Hf4TiBN4 (I4/m); MACE-MPA-0 (machine-learned potential); volume per atom 11.6 A^3/atom
intermetallic Ti3Ag (Pm-3m); EAM (force field) (remark: without LO-TO splitting); highest phonon wavenumber at q = 0 (without LO–TO splitting) 261 cm^-1